formula	space group	method	result
RbMn2PuBr8	P-3	r2SCAN+U	electric field gradient V$_{zz}$ at Rb 1.65 ×10²¹ V/m²; EFG asymmetry parameter η at the Rb site 0.01; magnitude of the Rb quadrupole coupling constant 5.31 MHz; highest nuclear quadrupole resonance frequency of rubidium 2.66 MHz; electric field gradient V$_{zz}$ at Mn -3.47 ×10²¹ V/m²; EFG asymmetry parameter η at the Mn site 0.03
Na$_3$NpPu$_2$Se$_6$	C2/m	r2SCAN+rVV10	magnitude of the spin contribution to the neptunium magnetic moment in the presence of SOC 3.55 Bohr magnetons; magnitude of the spin contribution to the plutonium magnetic moment in the presence of SOC 4.68 Bohr magnetons; total spin moment (SOC included) 13.59 μB per formula unit
Cu$_4$ZrTe$_4$	I-42m	r2SCAN+rVV10 shifted to the HSE06 gap	calculated absorption onset relative to the band gap 0.28 eV; absorption threshold for vertical transitions at α = 10 μm⁻¹ 2.45 eV; optical absorption coefficient for vertical transitions at a wavelength of 589 nm 0.00 per μm; ideal solar cell efficiency for a 0.5 μm thick absorber with direct absorption only 15.4 %
ZnSb2O3Cl2	Pnma	r2SCAN+rVV10	calculated band gap 4.24 eV